DFT results

According to DFT-HSE06, tetragonal Sc3 Zr1(110) surface in P4/mmm, no. 123 (11.3-Å-thick slab) has a work function Φ of 2.9 eV.